Computed values

[r²SCAN+rVV10] amorphous Si3N4 with 4.3 NH2 and 4.3 NH per 100 Å² of surface, reaction CoCp(CO)2 → Co(C5H5)(CO)* + CO (CoCp(CO)2 = dicarbonyl(cyclopentadienyl)cobalt), A = 1.16 nm² per cell (remark: its edge-sharing tetrahedra may be unusually reactive; one patch of a glass that a learned potential made; the slab has a lower form): newly formed Co-N bond length in the product = 1.98 angstrom